Simulation summary

Formula  Symmetry  Theory  Result
NZP-type BaZr4(PO4)6  -  DFT (r2SCAN)  rms displacement along one axis at 0 K (Ba) 0.051 Å; rms displacement along one axis at 0 K (Zr) 0.034 Å; rms displacement along one axis at 0 K (P) 0.040 Å; rms displacement along one axis at 0 K (O) 0.063 Å
RuAsP  P2/m  DFT (r2SCAN)  rms displacement along one axis at 0 K (Ru) 0.030 Å; rms displacement along one axis at 0 K (As) 0.034 Å; rms displacement along one axis at 0 K (P) 0.043 Å
Cd3BeSe4  P-43m  r²SCAN+rVV10  rms displacement along one axis at 0 K (Cd) 0.046 Å; rms displacement along one axis at 0 K (Be) 0.073 Å; rms displacement along one axis at 0 K (Se) 0.044 Å
tetragonal Mn2VF6  P42/mnm  r²SCAN+U  rms displacement along one axis at 0 K (Mn) 0.045 Å; rms displacement along one axis at 0 K (V) 0.042 Å; rms displacement along one axis at 0 K (F) 0.066 Å